Simulation summary

At the r²SCAN level, pyrochlore Lu2Zr2O7(2 1 1) (remark: perhaps lowered by a distortion) shows a surface energy of 1.39 J/m².

At the r2SCAN+rVV10 level, the (210) surface of Zn2SeS (P-4m2) shows a surface energy of 0.78 J/m².

According to r2SCAN+rVV10, the (010) surface of RuTe7Se32 (P1) (remark: perhaps lowered by a distortion) has a surface energy of 0.21 J/m².

At the r2SCAN+rVV10 level, ordered Bi2Se0.5S2.5(10-14) (#166) shows a surface energy of 0.44 J/m².

At the r2SCAN+D4 level, the (101) surface of Sb5Se5S2 (C2/m) shows a surface energy of 0.25 J/m².

At the r²SCAN level, the (101) surface of Mo11RuSi24 (P1) shows a surface energy of 1.80 J/m².

At the r²SCAN level, Fe6CoSi(0 0 1) (#123) shows a surface energy of 2.26 J/m².

According to r2SCAN+rVV10, Ba3SrRu2O9(0 1 0) (#15) has a surface energy of 1.08 J/m².

At the r2SCAN+U level, Y16Mo15O48Se(1 -1 1) (#2) shows a surface energy of 1.37 J/m².

According to RPBE, Pd7Ge(3 3 1) (#225) has a surface energy of 1.14 J/m².

According to r²SCAN, ordered AuIn0.5Ga0.5(0 0 1) (#11) has a surface energy of 0.65 J/m².

According to r²SCAN, the (310) surface of Sc4ZrN5 (I4/m) has a surface energy of 1.44 J/m².